## parallel-stacked bilayer WSe2 along the AbA BcB → AbA CaC sliding path, vertical pressure Pz = 2 GPa, site labels in bottom-up order, uppercase anions
optB86b-vdW results
remark: the same calculation in r2SCAN+rVV10 missed its lab check; sensitive to the choice of valence shells
Frenkel–Kontorova width of a shear-type domain wall: 3.08 nm

## strained Si0.75Ge0.25(001)-(2×1):H, lattice-matched in plane to Si (−1.0%), with the reaction site excluded from the H coverage, reaction Cl* + H* → HCl(g) (recombinative desorption) at the two atoms of one dimer (Ge-Cl and Ge-H), 2.36 nm² surface cell
RPBE//r2SCAN+rVV10 results
remark: not checked against measurements; one random arrangement of the alloy
reaction energy to the separated products: 1.52 eV
reaction energy to the adsorbed products, before desorption: 1.53 eV
E_des of the gaseous product: -0.01 eV

## wurtzite AlN alloyed with Lu at 50% of the cation sites, cell and ions relaxed to zero stress, single Al24Lu24N48 SQS cell
PBEsol results
remark: the same calculation in r2SCAN+rVV10 missed its lab check
ion-clamped dielectric constant perpendicular to c: 5.82
ε∞,∥: 6.16

## zincblende SiC, Al-on-C substitution, chemical potentials referenced to the elemental phases
rev-vdW-DF2 with HSE06 band edges results
remark: not checked against measurements
formation energy (EF = Eg/2): 7.16 eV
defect charge state q (EF at midgap): 1 e

## aqueous [Fe(CH3S)(H2O)5]²⁺, octahedral, sextet, ligand bound by 1 thiol S; ligand, in any protonation state: methanethiolate
B3LYP-D4/C-PCM with 12 explicit outer waters results
remark: a ligand is largely a radical, so the oxidation state is only formal
mean bond length from Fe to the ligand's thiol S: 2.327 Å
average Fe–O distance to the coordinated water molecules: 2.108 Å
nHB donated to outer-shell waters: 10
number of solute–outer water hydrogen bonds with the solute as acceptor: 3

## wurtzite AlN with Zn on 16.7% of the cation sites and Ti on 16.7% of the cation sites, (0001) film at +3% biaxial strain, one quasi-random Al32Zn8Ti8N48 cell
r²SCAN results
remark: the same calculation in r2SCAN+rVV10 missed its lab check
ion-clamped dielectric constant perpendicular to c: 5.34
ε∞,∥: 5.67

## W (110), bare, CF3COOH adsorbed, 1.13 nm² supercell
transition-state theory on rev-vdW-DF2//r2SCAN+rVV10 results
remark: this method missed its lab check on desorption
Arrhenius activation energy of molecular desorption at 250 °C: 2.11 eV
lg(k_des/s⁻¹), molecular desorption, T = 150 °C: -6.4
lg(k_des/s⁻¹), molecular desorption, T = 250 °C: -1.6
lg(k_des/s⁻¹), molecular desorption, T = 350 °C: 1.7
lg(k_des/s⁻¹), molecular desorption, T = 450 °C: 4.0

## P-covered CoSi2(110) surface with Co/Si termination (atomic P adlayer), surface cell area 1.21 nm²
RPBE//rev-vdW-DF2 results
remark: not checked against measurements; the surface itself rearranges
ΔEf per adsorbate at 16.5 nm^-2 vs. PH3(g) and H2(g), mean: -0.04 eV

## hcp Ru (20-21)[1-210] symmetrical tilt grain boundary containing W, replacing Ru, 4.18 solute atoms per nm²
PBEsol + Landauer transport results
remark: the same calculation in r2SCAN missed its lab check on pure metals' clean boundaries; may not be converged
solute contribution to the specific grain boundary resistance: 0.091 fΩ m²
area-specific resistance: 0.563 fΩ m²
mean probability of electron backscattering at the interface: 45.7 %
Landauer–Büttiker conductance per unit area: 0.8115 ×10¹⁵ S/m²

## a free-standing (101) film of 6 cation layers cut from tetragonal (P42/nmc) Hf0.5Zr0.5O2, indexed on a 3.6 × 3.6 × 5.2 Å cell, Hf and Zr in alternate planes, bare, doped with 1 Si for Hf per 45 Å² cell, dopants in the middle layers
r2SCAN on r2SCAN+rVV10 geometries results
remark: not checked against measurements
solution energy with α-cristobalite consumed and monoclinic HfO2 released: 0.821 eV per Si
doping-induced change in vacuum-level offset (absolute value): 0.08 eV

## clean NiSi(010) (Pnma setting, b the shortest axis), surface Ni atom (bonded to 4 Si, and to C of the adsorbate; 0.1 Å below the adsorbate-free surface's top heavy atom) beside intact adsorbed CF, coverage 0.89 × 10¹⁴ cm⁻²
RPBE ΔSCF on r2SCAN+rVV10 geometries results
remark: its lab check passed, but had no case like this; the thin slab distorts; the surface is metastable, as it has a lower form; its calibration, in a metal, may not carry over; a bond of the surface opens
binding energy Eb of the nickel 2p3/2 level with respect to the Fermi energy after calibration to one experimental line: 853.02 eV

## amorphous SiO2 surface bearing 4.1 OH groups per nm², hexanethiol adsorbed, 1.45 nm² supercell
transition-state theory on ωB97M-V//r2SCAN+rVV10 results
remark: not checked against measurements; one patch of a glass that a learned potential made; the slab has a lower form
Arrhenius activation energy of molecular desorption at 250 °C: 0.93 eV
lg(k_des/s⁻¹), molecular desorption, T = 150 °C: 6.8
lg(k_des/s⁻¹), molecular desorption, T = 250 °C: 8.9
lg(k_des/s⁻¹), molecular desorption, T = 350 °C: 10.4
lg(k_des/s⁻¹), molecular desorption, T = 450 °C: 11.4

## free-standing (001) slab of polar orthorhombic (Pca21) ZrO2 with 5 cation layers, polar c axis, bare surfaces, positive and negative faces defined by the polarization before relaxation
r2SCAN+rVV10 results
remark: not checked against measurements; the film left that phase as it relaxed, and what it became depends on the search
effective coordination number CN_eff for cation plane 1, starting from the surface with positive polarization charge: 4.8
effective coordination number CN_eff for cation plane 2, starting from the surface with positive polarization charge: 6.2
effective coordination number CN_eff for cation plane 3, starting from the surface with positive polarization charge: 6.6
effective coordination number CN_eff for cation plane 4, starting from the surface with positive polarization charge: 6.6
effective coordination number CN_eff for cation plane 5, starting from the surface with positive polarization charge: 4.9

## gaseous TiH(OMe)3
PBE0-D3(BJ) results
Ti-H bond length (central atom to ligand): 1.700 Å
Ti-O bond length (central atom to ligand): 1.771 Å
intrinsic atomic orbital charge on the central Ti: 1.35 e
Bader charge of the central Ti atom: 2.19 e

## anatase cell of 8 TiO2 units with 1 of its titanium atoms replaced by tellurium, P-42m, cell relaxed at zero pressure, axes as in ideal anatase with a ≤ b
LDA results
remark: not checked against measurements
a-axis lattice constant: 3.789 Å
b lattice parameter: 3.789 Å
length of lattice vector c: 9.654 Å
V/f.u.: 34.64 Å3

## InGaZnO4 (P2/m), Ga on Zn's site next to a vacancy of O, with its cations ordered, on the O site with 3 In + 1 Zn neighbours at a mean 2.12 Å, net spin 1 μB at charge +2 and 0 μB at charge +1, in a metastable form at charge +1
HSE06 results
remark: one charge is never the lowest (negative U); the pair isn't bound at some charges; such values missed their lab check
lattice relaxation energy in charge state +2, starting from the relaxed structure of charge state +1: 1.51 eV
lattice relaxation energy in charge state +1, starting from the relaxed structure of charge state +2: 0.99 eV

## Si(001)-(2×1)-H surface in which the nearest equivalent top-layer site not bonded to the reaction site holds one P atom, reaction H* + H* → H2(g) (recombinative desorption) at neighbouring atoms of two dimers in one row (Si-H and Si-H), no H bonded to P, surface unit cell of 2.36 nm²
ωB97M-V//r2SCAN+rVV10 results
remark: not checked against measurements
reaction energy to the separated products: 2.70 eV
reaction energy to the adsorbed products, before desorption: 2.65 eV
E_des of the gaseous product: 0.06 eV

## InN (P6_3mc), perfect screw dislocation on the (0001) basal plane, Burgers vector 1/3⟨11-20⟩, line along ⟨11-20⟩, core structure: glide set, reconstructed with a double period, dipole array with cores 17 Å apart
r²SCAN results
remark: not checked against measurements
minimum bond angle in the dislocation core: 84 deg
θ_max at the core: 137 deg
lower bound of the signed atomic volume change (Voronoi, vs. bulk) at the core: -16.2 %
maximum change in atomic Voronoi volume relative to bulk at the dislocation core: 21.1 %

## gaseous SiHBrI2, name: bromodiiodosilane
ωB97X-D3(BJ) results
d(Si–H): 1.469 Å
d(Si–Br): 2.195 Å
distance from central Si to ligand I: 2.399 Å
Br–Si–H angle: 108 deg
Br–Si–I angle: 110 deg
H–Si–I angle: 109 deg

## InGaZnO4 (R3m) with Si on 11.1% of the In sites (1.4×10²¹ cm⁻³), crystal with Ga and Zn in separate layers, periodic array of neutral dopants, at the undoped r2SCAN lattice, no spin-orbit coupling
TASK on r2SCAN geometries results
remark: not checked against measurements
free electrons per dopant: 1

## the reaction CH2OH* → CH2* + OH* on Si-terminated C49-TiSi2(021) (axes a < c < b)
harmonic transition-state theory on rev-vdW-DF2 results
remark: this method missed its lab check on barriers; the surface itself rearranges
200 °C forward rate constant, log10(k/s⁻¹): 3.8
300 °C forward rate constant, log10(k/s⁻¹): 5.5
400 °C forward rate constant, log10(k/s⁻¹): 6.7
base-10 logarithm of the per-site reverse rate constant in s⁻¹ at 300 °C and unit coverages: -6.1

## amorphous ternary oxide containing indium and gallium in a mole ratio of 3 to 1, O atom (bonded to 3 In and 1 Ga; 2.88 Å from the defect) at an O vacancy holding two H (charge 0; as two H on metals; the missing O was bonded to 2 In and 2 Ga; nearest metals Ga at 2.1 Å, In at 2.1 Å, Ga at 2.2 Å, In at 2.5 Å and Ga at 3.3 Å)
HSE06 on r2SCAN geometries results
remark: such values missed their lab check; a learned potential made the glass
nuclear quadrupole coupling constant C_Q of ¹⁷O: 3.77 MHz

## amorphous ternary oxide containing indium and gallium in a mole ratio of 1 to 2, O atom (bonded to 1 In and 2 Ga; 2.59 Å from the defect) at an O vacancy holding two H (charge 0; as two H on metals; the missing O was bonded to 4 Ga; nearest metals Ga at 1.6 Å, Ga at 2.1 Å, Ga at 2.3 Å, Ga at 2.3 Å and Ga at 3.2 Å)
r²SCAN results
remark: such values missed their lab check; a learned potential made the glass
nuclear quadrupole coupling constant C_Q of ¹⁷O: 4.78 MHz
ηQ: 0.37

## an O vacancy near the interface of amorphous HfO2 on amorphous InGaZn4O7, 0.6 Å into the amorphous InGaZn4O7 from interface 1, at a site bonded to 1 Ga + 1 Hf + 1 Zn
r²SCAN results
remark: one site in one model; shallow levels aren't counted; a nearby site is lower; a lower state of another sort isn't counted; includes a wider rearrangement of the stack; a lower structure may be missing
stable charge q between the valence and conduction band edges of a-InGaZn4O7: 2 e